Simulation summary

Task: estimate the r2SCAN meta-GGA result for a gold atom occupying a zinc lattice site in B4 ZnO (net spin 1 μB at charge +2 and 0 μB at charge +1) (remark: one charge would lose its carrier to a band; depends on the cell's size).
Answer: configuration-coordinate difference ΔQ between the q = +2 and q = +1 equilibrium geometries 1.35 amu^½ Å and largest single-atom relaxation between charge states +2 and +1 0.07 Å

Task: estimate the DD-r2SCAN result for the zinc–zinc complex (Zn_Si–Zn_Si) in Si-I (net spin 2 μB at charge 0 and 1 μB at charge -1) (remark: the spin is unsure).
Answer: configuration-coordinate difference ΔQ between the q = 0 and q = -1 equilibrium geometries 0.94 amu^½ Å and largest single-atom relaxation between charge states 0 and -1 0.05 Å

Q: What does HSE06 hybrid DFT give for a boron vacancy in c-BN (net spin 3 μB at charge 0 and 2 μB at charge -1)?
A: The configuration-coordinate difference ΔQ between the q = 0 and q = -1 equilibrium geometries is 0.47 amu^½ Å and the largest single-atom relaxation between charge states 0 and -1 is 0.06 Å.

Task: estimate the DD-r2SCAN result for the magnesium–titanium complex (Mg_Hf–Ti_Hf) in monoclinic HfO2 [P2_1/c] (net spin 1 μB at charge -1 and 0 μB at charge -2) (remark: one charge is never the lowest (negative U)).
Answer: configuration-coordinate difference ΔQ between the q = -1 and q = -2 equilibrium geometries 3.28 amu^½ Å and largest single-atom relaxation between charge states -1 and -2 0.17 Å

Task: estimate the DD-r2SCAN result for the silicon–vacancy complex (Si_C–V_C) in diamond (C) (net spin 1 μB at charge -1 and 0 μB at charge -2).
Answer: configuration-coordinate difference ΔQ between the q = -1 and q = -2 equilibrium geometries 0.26 amu^½ Å and largest single-atom relaxation between charge states -1 and -2 0.04 Å

Q: What does DD-r2SCAN give for the carbon–germanium complex (C_Si–Ge_Si) in low quartz (SiO2) (net spin 1 μB at charge -1 and 0 μB at charge -2) (remark: one charge is never the lowest (negative U); the same atoms are lower as another defect)?
A: The configuration-coordinate difference ΔQ between the q = -1 and q = -2 equilibrium geometries is 5.12 amu^½ Å and the largest single-atom relaxation between charge states -1 and -2 is 0.53 Å.

Task: estimate the HISS result for the nitrogen–vacancy complex (N_C–V_C) in 4H-SiC [P6_3mc] (on the hexagonal site of C and the quasi-cubic site of C, net spin 1 μB at charge +2 and 0 μB at charge +1) (remark: the pair isn't bound at some charges).
Answer: configuration-coordinate difference ΔQ between the q = +2 and q = +1 equilibrium geometries 2.92 amu^½ Å and largest single-atom relaxation between charge states +2 and +1 0.27 Å

Q: What does r2SCAN meta-GGA give for the tin–vacancy complex (Sn_Ga–V_O) in β-Ga2O3 [C2/m] (on the Ga site with 4 O neighbours at a mean 1.84 Å and the O site with 3 Ga neighbours at a mean 1.91 Å, net spin 1 μB at charge +2 and 0 μB at charge +1, in a metastable form at charge +2) (remark: one charge is never the lowest (negative U); the pair isn't bound at some charges)?
A: The configuration-coordinate difference ΔQ between the q = +2 and q = +1 equilibrium geometries is 2.93 amu^½ Å and the largest single-atom relaxation between charge states +2 and +1 is 0.20 Å.

Task: estimate the HISS result for the carbon–hafnium complex (C_Si–Hf_Si) in beta-Si3N4 (net spin 1 μB at charge -1 and 0 μB at charge -2) (remark: it has rearranged away from the named sites).
Answer: configuration-coordinate difference ΔQ between the q = -1 and q = -2 equilibrium geometries 6.18 amu^½ Å and largest single-atom relaxation between charge states -1 and -2 1.17 Å

Task: estimate the HSE06 hybrid DFT result for interstitial O near the interfaces of HfO2 on an interfacial SiO2 layer on Si(110) (1.1 Å into the amorphous HfO2 from interface 3, the second interface of SiO2 with HfO2, bonded to 3 Hf + 1 O at charge 0, bonded to 2 Hf at charge -2) (remark: one site in one model; one charge is only metastable; this method missed its lab check; includes rebonding).
Answer: configuration-coordinate difference ΔQ between the 0 and -1 charge states 6.1 amu^½ Å